Calculated properties

With transition-state theory on r2SCAN+rVV10, we obtain for the reaction O-H* + Ru(EtCp)2 → O-Ru(EtCp)* + EtCpH (Ru(EtCp)2 = bis(ethylcyclopentadienyl)ruthenium) at a full inhibitor layer of 1,3-diisopropylimidazol-2-ylidene (bound by IiPr + H* → C9H17N2*; 0.7 per nm²) on amorphous SiO₂ with 4.1×10¹⁴ OH/cm² (in-plane cell area 1.45 nm², pressure of the gas 10 Pa) (remark: not checked against measurements; one patch of a glass that a learned potential made; the slab has a lower form; with estimated vibrations) a lg(A/s⁻¹), desorption of the gaseous product, T = 250 °C of 18.2.